Computed values

crystal & space group & method & remark & bulk modulus [GPa] \\
\hline
Be3CdS3Se & R3m & PET-MAD-S 1.6+D3(BJ) (machine-learned potential) & - & 79 \\
orthorhombic NbW2C (niobium tungsten carbide) & Cmcm, no. 63 & PET-MAD-S 1.6 (machine-learned potential) & - & 259 \\
tetragonal BaRhSnGe2 (barium rhodium tin germanide) & I4mm, no. 107 & DFT (PBEsol) & - & 83 \\
tetragonal LaZn3In intermetallic & I4mm, no. 107 & DFT (r2SCAN) & - & 71 \\
cubic Ca2SiGeO6 & Fm-3m, no. 225 & DFT (PBEsol) & - & 211 \\
tetragonal Na3BiSe4 (sodium bismuth selenide) & I-42m, no. 121 & MACE-MPA-0 (machine-learned potential) & - & 21 \\
monoclinic Sr2InSbO6 & C2/m, no. 12 & DFT (PBEsol) & - & 146 \\
NiCu2Sn4 & C2/m & hybrid DFT (HSE06) & - & 86 \\
orthorhombic FeIrSi8 (iron iridium silicide) & Cmmm, no. 65 & SevenNet-0 (machine-learned potential) & - & 126 \\
Na2ZrF6 & P-62m & DFT (PBEsol) & - & 64 \\
tetragonal BeAg2SiTe4 & I-4, no. 82 & DFT (PBEsol) & - & 54 \\
rhombohedral NiPtH6 (nickel platinum hydride) & R-3, no. 148 & DFT (PBEsol) & - & 50 \\
BaInAlGe2 & P3m1 & PET-OMAD-S (machine-learned potential) & - & 47 \\
tetragonal Al4AsTe3 & I4/mmm, no. 139 & DFT-LDA & - & 67 \\
HfTaNbSi6 & P2 & PET-OMAD-S (machine-learned potential) & - & 158 \\
monoclinic HfZrTaNbGe2 & C2/c, no. 15 & DFT (PBEsol) & - & 162 \\
rhombohedral CaNi2Cd intermetallic & R-3m, no. 166 & hybrid DFT (HSE06) & - & 56 \\
orthorhombic CaBiN (calcium bismuth nitride) & Pmmn, no. 59 & DFT (r2SCAN) & - & 53 \\
monoclinic Mg3Sn2Te5 (magnesium tin telluride) & C2/m, no. 12 & PET-OMAD-S (machine-learned potential) & - & 45 \\
tetragonal Mg4LaAg intermetallic & P4/mmm, no. 123 & DFT (PBEsol) & - & 43 \\
monoclinic K3Cu2AgC6 (potassium copper silver carbide) & C2/m, no. 12 & DFT (PBEsol) & doubtful: it relaxed to a cell whose proportions differ from the given one's by over 8% & 35 \\
rhombohedral potassium metaphosphate (KPO3) & R3m, no. 160 & DFT (PBEsol) & - & 13 \\
Na2Li2Cl3Br & P4/mmm & DFT (PBEsol) & - & 28 \\
orthorhombic Al2In2P3Sb & Pmm2, no. 25 & DFT-LDA & - & 71 \\